Simulation summary

r2SCAN+rVV10 gives O3/TiN(100), clean surface (coverage 0.86 per nm², intact) (remark: at best metastable, as a reacted form is lower in r2SCAN+rVV10) a shortest bond from adsorbate O to surface Ti of 1.88 Å and a largest change in O-O bond length on adsorption of 0.172 Å.
optB88-vdW gives dicobalt hexacarbonyl tert-butylacetylene adsorbed on bare C54-TiSi2(001) (coverage 0.64 per nm², intact) (remark: partly dissociated, with a bond stretched by over 18%; the thin slab distorts; the surface is metastable, as it has a lower form) a shortest bond from adsorbate O to surface Ti of 1.93 Å.